DFT results

Bi1 Hf2 N1 in P6_3/mmc / HSE06 (remark: without LO-TO splitting) / highest Γ-point phonon frequency 476 cm⁻¹
Mg1 Pd1 Pt6 in Fm-3m / PBEsol (remark: without LO-TO splitting) / highest Γ-point phonon frequency 285 cm⁻¹